Computed values

amorphous Al2O3 with 7.2 OH per nm², reaction Mo(CO)6 → Mo(CO)5* + CO at a full inhibitor layer of iodoethane (bound by EtI + H* → C2H5* + HI; 4.5 per nm²), less one molecule per cell,, 1.11 nm² cell
functional: HSE06-D3(BJ)//r2SCAN+rVV10
remark: not checked against measurements; an unconfirmed saddle; one patch of a glass that a learned potential made; the slab has a lower form
transition-state energy (relative to the separated reactants): 0.75 eV
activation barrier (from the adsorbed state): 1.37 eV

dissociative electron capture by gaseous MoO2Br2 to give MoO2Br⁻ and atomic bromine
functional: r2SCAN-D4//ωB97X-D3(BJ)
remark: not checked against measurements; a ground state's spin is unsure
thermochemical threshold energy at 0 K: 1.39 eV

the gas-phase dissociative electron attachment e⁻ + BFBr → BBr⁻ + F
functional: r2SCAN-D4//ωB97X-D3(BJ)
remark: not checked against measurements
thermochemical threshold energy at 0 K: 5.41 eV

the aqueous equilibrium [Mg(H2O)6]²⁺ + H3SiO4⁻ ⇌ [Mg(H3SiO4)(H2O)5]⁺ + H2O, ligand, in any protonation state: silicate
functional: ωB97M-V/C-PCM//B3LYP-D4 with no outer waters
remark: the same calculation in ωB97M-V/SMD missed its lab check
log10 of the binding constant at 25 °C: 13.8

ordered Hf0.5Zr0.5O2 (No. 7), Al substituting for Hf (Al_Hf), polar orthorhombic phase, Hf and Zr in alternate (001) planes, charge 0, spin 1/2, about C1 symmetry, nucleus: Hf with 7 O at 2.04 to 2.27 Å, 3.73 Å from the atom with the most spin
functional: r2SCAN on HSE06 geometries
remark: a lower, rearranged state exists; the isotropic part lacks core polarization
isotropic ¹⁷⁷Hf hyperfine coupling a: -5.54 MHz
axial ¹⁷⁷Hf hyperfine coupling b (A∥ = a + 2b): 0.12 MHz

AlHf (No. 63), Hf antisite on the Al site (Hf_Al)
functional: RPBE + dilute-defect thermodynamics
remark: not checked against measurements
effective formation energy at low temperature (stoichiometric crystal): 1.18 eV

the aqueous cleavage of the Si-O bond of SiH(OSiH3)2-OSiH3 (a cluster model of hydrogen silsesquioxane) by HF with H3O⁺, 3 further explicit waters, etchant at 1 mol/L, its parts already together, associative path
functional: PBE0-D3(BJ)/SMD//B3LYP-D4
remark: this method missed its lab check; in ωB97M-V/SMD it lies below a neighboring minimum, so is no barrier from that side
Gibbs energy of the second transition state relative to the separated reactants (Si-O breaks, 25 °C): 57.9 kJ/mol

a-In–Ga–Zn–O with cation ratio In:Ga:Zn = 1:3:6, O atom (bonded to 1 In and 3 Zn; 3.24 Å from the defect) at an O vacancy holding one H (charge +1; as H on metal; the missing O was bonded to 1 In, 1 Ga and 1 Zn; nearest metals Ga at 2.0 Å, Zn at 2.3 Å, In at 2.7 Å, Zn at 3.3 Å and Zn at 3.5 Å)
functional: r²SCAN
remark: such values missed their lab check; a learned potential made the glass; includes a lasting rearrangement of the glass
quadrupole coupling C_Q of ¹⁷O: 2.24 MHz
field-gradient asymmetry η: 0.76

β-Si3N4(0001) with 6.0 NH2 and 6.0 NH per nm², Cl atom (bonded to Ta) of intact adsorbed TaCl5, coverage 0.67 per nm²
functional: r2SCAN ΔSCF on r2SCAN+rVV10 geometries
remark: its lab check passed, but had no case like this; a bond of the surface opens
core-level Cl 2p3/2 binding energy (from the vacuum level of the adsorbate-free surface, calibrated to one measured line): 201.44 eV

the gas-phase dissociative ionization e⁻ + AgCl(N2) → AgCl + N2⁺ + 2 e⁻
functional: B2GP-PLYP-D3(BJ)//ωB97X-D3(BJ)
remark: not checked against measurements
thermochemical threshold energy at 0 K: 16.14 eV

GaN (wurtzite), Mg content 4.17% and Ge content 4.17% of cation sites, 0 GPa, Ga44Mg2Ge2N48 quasirandom supercell, single configuration, one polar domain
functional: HSE06
remark: the same calculation in r2SCAN+rVV10 missed its lab check
piezoelectric constant d33: 2.7 pm/V
piezoelectric constant d31: -1.4 pm/V
piezoelectric constant d15: -3.0 pm/V
piezoelectric constant d33,f of a clamped film (along c): 2.03 pm/V

monoclinic HfO2, O self-interstitial adjacent to the O self-interstitial (O_i–O_i), charge -2, C1 symmetry, local vibrational mode: the only one, mainly a stretch of O-O
functional: HSE06 at r2SCAN's lattice
remark: its lab check passed, but had no case like this
harmonic wavenumber: 1049 cm-1

clean ruthenium (0001) versus OH-terminated amorphous SiO2 (4.1 OH/nm²), initial uptake of (1,3-cyclohexadiene)(p-cymene)ruthenium with no inhibitor, under 10 Pa of precursor
functional: transition-state theory on optB88-vdW//r2SCAN+rVV10 (no better than guessing on published processes)
remark: r2SCAN+rVV10 missed its lab check on sticking probabilities; first steps on ideal surfaces, not a film's selectivity; one patch of a glass that a learned potential made; the limits are for a further step that takes 1 s or no time; the slab has a lower form; this approach missed its lab check on selectivity; uptake on Ru(0001) may be too high; uptake on SiO2 may be too low
lower limit of log10 of the uptake rate on Ru(0001) over that on SiO2 (150 °C): 0.0
lower limit of log10 of the uptake rate on Ru(0001) over that on SiO2 (250 °C): 0.0
lower limit of log10 of the uptake rate on Ru(0001) over that on SiO2 (350 °C): 0.4
upper limit of log10 of the uptake rate on Ru(0001) over that on SiO2 (150 °C): 4.1
upper limit of log10 of the uptake rate on Ru(0001) over that on SiO2 (250 °C): 7.2
upper limit of log10 of the uptake rate on Ru(0001) over that on SiO2 (350 °C): 8.7

ZrN (Fm-3m), free-standing 0.49 nm thick (110) film, 3 atomic layers, 300 K, current along [1-10]
functional: RPBE on rescaled r2SCAN geometries
remark: not checked against measurements
ballistic conductance per width: 5.11 G₀/nm
ballistic conductance per cross-sectional area: 0.809 ×10¹⁵ S/m²
ratio to the bulk's ballistic conductance per area: 0.726
ratio to the bulk's conductivity (at the same constant relaxation time): 0.388
share of the ballistic conductance in the majority spin channel: 63 %

the reaction Al(CH3)ClI* → AlClI* + CH3* on Al-terminated θ-CuAl2(001)
functional: rev-vdW-DF2
Al-C distance in the transition state (breaking bond): 2.66 Å
magnitude of the transition state's imaginary frequency (rigid slab): 111 cm-1
net Bader charge on the adsorbate in the transition state: -0.75 e
zero-point correction to the forward barrier: -0.01 eV

Cp ligand loss from Al(N(CH3)2)(Cp)* to give Al(N(CH3)2)* and adsorbed Cp on Al/Rh-terminated RhAl(110)
functional: harmonic transition-state theory on r2SCAN+rVV10//rev-vdW-DF2
remark: the same calculation in rev-vdW-DF2 missed its lab check on barriers; no saddle, and the path may rise further
log10 of the forward rate constant in s⁻¹ (200 °C): 13.0
log10 of the forward rate constant in s⁻¹ (300 °C): 13.1
log10 of the forward rate constant in s⁻¹ (400 °C): 13.1
log10 of the backward rate constant in s⁻¹ (300 °C, per site at unit coverages): 9.9